Computed values

formula, space group, theory, result
monoclinic KAl3Si3O10(OH)2, Cc, r2SCAN, hole mass along the a-axis 8.5 m_0; mh* along b 29 m_0
orthorhombic Ca6In5Bi, Cmmm, r2SCAN, density of states at the Fermi level 0.34 per eV per atom
CsCl3, R-3m, r²SCAN+rVV10, "computed smallest direct band-gap energy Eg,dir 2.91 eV"
tetragonal PdAgAu, I4mm, r2SCAN, mean atomic volume 16.5 Å³ per atom
GdMo2SbO9, C2/c, r2SCAN, mean atoms-in-molecules (AIM) basin volume for Gd 14.1 Å3; mean atoms-in-molecules (AIM) basin volume for Mo 11.0 Å3; mean atoms-in-molecules (AIM) basin volume for Sb 22.7 Å3; mean atoms-in-molecules (AIM) basin volume for O 16.3 Å3
monoclinic NaSb2, C2/m, r²SCAN+rVV10, "computed smallest direct band-gap energy Eg,dir 0.47 eV; computed E_gap with SO coupling 0.10 eV"
C12H18Au2CuN6, P21, r²SCAN+rVV10, average Cu Bader charge 1.15 e; average Au Bader charge 0.31 e; average C Bader charge 0.40 e; average N Bader charge -1.31 e; average H Bader charge 0.07 e
hexagonal WCo7, P-6m2, r2SCAN, 450 nm reflectance 66 %; 550 nm reflectance 64 %; 633 nm reflectance 66 %; 650 nm reflectance 65 %